DFT results

DD-PBE0 on HSE06 geometries predicts that Be on B's site next to N on B's site in h-BN in P63/mmc (at the measured lattice, charge 0, spin 1/2, about Cs symmetry, nucleus: N with 1 N at 1.34 Å, 1 B at 1.45 Å and 1 Be at 1.59 Å, 1.34 Å from the atom with the most spin) has an isotropic ¹⁴N hfcc of 2.87 MHz, an axial part b of the ¹⁴N hyperfine interaction (A∥ = a_iso + 2b) of 10.0 MHz, a CQ(¹⁴N) of 5.35 MHz and a spin density integrated over the atom's Voronoi cell of 0.174 electrons.